With HSE06 ΔSCF, we obtain for a Si atom (bonded to 3 Si at 2.37 to 2.45 Å; 3.2 Å from the defect's centre; 0.8 Å into the Si from the interface) at an O vacancy with added F (charge -1; 2.1 Å into the amorphous Si4O5N2 from the interface) in a stack of Si(001)–Si4O5N2 interface (remark: atoms' shifts narrowly missed their lab check; one small model of the interface; the frozen core made Si's shifts 12% too large in test molecules) a core-level Si 2p binding-energy shift (relative to the mean line inside the Si without the defect) of -1.32 eV.